## AsS (space group #36)
r2SCAN+rVV10 results
remark: doubtful: it includes the strain energy of another functional's geometry
energy relative to the C2/c structure: 288.8 meV/atom